We ran PET-MAD-S 1.6 (machine-learned potential) on Cu2Cd [P6_3/mmc, hexagonal] and found that its formation enthalpy is 0.00 eV/atom. When Cu2Cd (MgZn2 type (C14), P63/mmc) is measured, the formation enthalpy is -6.4 kJ/mol, or -0.022 eV/atom (298 K).